Computed values

* ZnPd2Zr6 (space group I4/mmm): r²SCAN density 7.58 g/cm³, cohesive energy 5.27 eV/atom, states at Fermi level 0.589 per eV per atom
* MoTbSi (space group Pmmn): GGA-PBEsol density 8.29 g/cm³, energy above competing phases 33 meV/atom, states at Fermi level 0.84 per eV per atom
* Sc8BaAs2Se8 (space group P2/m): r²SCAN density 4.75 g/cm³, energy above competing phases 35 meV/atom, cohesive energy 5.06 eV/atom, states at Fermi level 0.39 per eV per atom
* CaGeO3 (space group R-3): r²SCAN density 4.61 g/cm³, energy above competing phases 83 meV/atom, cohesive energy 5.35 eV/atom; vs experiment: CaGeO3 (perovskite, Pnma): density = 5.17 g/cm³
* ordered Hf2.5Zr0.5S4 (space group Pm): r²SCAN density 7.75 g/cm³, energy above competing phases 51 meV/atom, cohesive energy 6.08 eV/atom, states at Fermi level 0.17 per eV per atom
* IrN4F2 (space group I41/a): r²SCAN+rVV10 density 4.54 g/cm³, energy above competing phases -29 meV/atom, cohesive energy 4.72 eV/atom
* Cr2PdO6 (space group Cmmm): r²SCAN+U density 5.72 g/cm³, energy above competing phases 31 meV/atom, states at Fermi level 0.30 per eV per atom
* V4Mn3Ni3O16 (space group C2221): r²SCAN+U density 4.53 g/cm³, energy above competing phases 14 meV/atom
* LaCd3PSe3 (space group R3m): r²SCAN+rVV10 density 5.52 g/cm³, energy above competing phases 28 meV/atom, cohesive energy 3.50 eV/atom
* chalcopyrite SnBeAs2 (space group I-42d): r²SCAN density 5.17 g/cm³, energy above competing phases -73 meV/atom, cohesive energy 3.43 eV/atom
* ordered CuGa0.5Al0.5Te2 (space group I-4): r²SCAN+rVV10 density 5.65 g/cm³, energy above competing phases 1 meV/atom, cohesive energy 3.49 eV/atom
* Zr3ScMgCN4 (space group Imm2): r²SCAN density 5.74 g/cm³, energy above competing phases 25 meV/atom, cohesive energy 6.64 eV/atom, states at Fermi level 0.14 per eV per atom
* V5Sr3O12 (space group Ia-3d): r²SCAN+U density 4.57 g/cm³, energy above competing phases 32 meV/atom
* Sc2Y4O9 (space group C2/m): r²SCAN density 5.06 g/cm³, energy above competing phases 33 meV/atom, cohesive energy 7.17 eV/atom
* Ti4GaGe3Te4 (space group P-42m): r²SCAN density 6.36 g/cm³, cohesive energy 4.13 eV/atom, states at Fermi level 0.323 per eV per atom
* V13O16 (space group I-43m): r²SCAN density 5.16 g/cm³, cohesive energy 6.14 eV/atom, states at Fermi level 0.272 per eV per atom
* TaTe2 (space group P-62c): r²SCAN+rVV10 density 8.40 g/cm³, energy above competing phases 42 meV/atom, cohesive energy 4.84 eV/atom, states at Fermi level 0.46 per eV per atom; vs experiment: TaTe2 (phase not stated): density = 9.4 g/cm³ (monoclinic)
* UDyO4 (space group I41/amd): r²SCAN density 10.19 g/cm³, energy above competing phases 23 meV/atom
* Hf10Cu9K10Se30 (space group Amm2), no spin: r²SCAN+rVV10 density 6.07 g/cm³, cohesive energy 4.60 eV/atom, states at Fermi level 0.096 per eV per atom
* Ti6Na2O11 (space group C2/m): r²SCAN density 3.95 g/cm³, energy above competing phases 70 meV/atom, cohesive energy 6.23 eV/atom
* Ac2La6O10NF (space group P2/m): r²SCAN density 7.18 g/cm³, energy above competing phases 41 meV/atom, cohesive energy 6.72 eV/atom
* YCo3Ni2 (space group P6/mmm): r²SCAN density 7.78 g/cm³, cohesive energy 4.75 eV/atom, states at Fermi level 0.905 per eV per atom
* Sn5Pt6 (space group C2/c): r²SCAN density 13.50 g/cm³, energy above competing phases 56 meV/atom, cohesive energy 5.09 eV/atom, states at Fermi level 0.36 per eV per atom
* ordered OsAsTe0.5Se0.5 (space group P21): r²SCAN+rVV10 density 10.83 g/cm³, energy above competing phases 106 meV/atom, cohesive energy 4.91 eV/atom